Compound  Symmetry  System  Method  Result
TaNbCo  Fmmm  (110) surface, 4.3 Å film  r2SCAN  average nearest-neighbour interatomic distance 2.412 Å; separation of the film's two opposite outermost atomic planes 2.956 Å; shortest nearest-neighbor distance 2.362 Å
ZnTi2Ge3  #38  (010) surface, 7.3-Å-thick slab  r2SCAN  average nearest-neighbour interatomic distance 2.589 Å; separation of the film's two opposite outermost atomic planes 5.826 Å; shortest nearest-neighbor distance 2.517 Å
Y4RuCu3  -  (110) film, about 7 Å thick, with Ni for the outermost Cu  PBEsol  average nearest-neighbour interatomic distance 2.817 Å; separation of the outermost nuclei along the surface normal 4.822 Å; distance from a substituted site to the nearest host atom in the film 2.682 Å
Al2Cu4Ni  #160  (11-20) surface, 6.6-Å-thick slab  r2SCAN  average nearest-neighbour interatomic distance 2.428 Å; separation of the film's two opposite outermost atomic planes 5.656 Å; shortest nearest-neighbor distance 2.314 Å
Ga5ZnLa6  #71  (100) surface, 7.9-Å-thick slab  PBEsol  average nearest-neighbour interatomic distance 3.155 Å; separation of the film's two opposite outermost atomic planes 5.461 Å; shortest nearest-neighbor distance 3.107 Å
BaMgAg  P4/nmm  (100) surface, 11.7 Å film  r2SCAN  average nearest-neighbour interatomic distance 3.039 Å; separation of the film's two opposite outermost atomic planes 9.458 Å; shortest nearest-neighbor distance 2.786 Å
Sr8N4O  #216  (001) surface, 10.8-Å-thick slab  r2SCAN  average nearest-neighbour interatomic distance 2.510 Å; separation of the film's two opposite outermost atomic planes 8.184 Å; shortest nearest-neighbor distance 2.421 Å
RaFAt  #129  (101) surface, 8.3-Å-thick slab  HSE06  average nearest-neighbour interatomic distance 2.925 Å; separation of the film's two opposite outermost atomic planes 6.529 Å; shortest nearest-neighbor distance 2.556 Å
Au4Y  #12  (110) surface, 10.6-Å-thick slab  r2SCAN  average nearest-neighbour interatomic distance 2.888 Å; separation of the film's two opposite outermost atomic planes 9.822 Å; shortest nearest-neighbor distance 2.855 Å
RhHf3S6  #148  (11-20) surface, 12.1-Å-thick slab  r2SCAN  average nearest-neighbour interatomic distance 2.432 Å; separation of the film's two opposite outermost atomic planes 12.07 Å; shortest nearest-neighbor distance 2.350 Å
ReWSe4  -  nanosheet  r2SCAN  average nearest-neighbour interatomic distance 2.513 Å; separation of the outermost nuclei along the surface normal 3.528 Å; unit-cell edge length a 3.261 Å; lattice constant b 5.793 Å; average nearest-neighbor distance around Se (CN = 3) 2.537 Å
Zn4Pd2Y  #136  (100) surface, 11.0-Å-thick slab  r2SCAN  average nearest-neighbour interatomic distance 2.583 Å; separation of the film's two opposite outermost atomic planes 10.29 Å; shortest nearest-neighbor distance 2.450 Å